When an I dopant on a S site in cubic thallium vanadium sulfide [I-43m] (sublattice concentration 1/16) is calculated with MACE-MPA-0 (machine-learned potential), the substitution energy E_sub is 0.25 eV.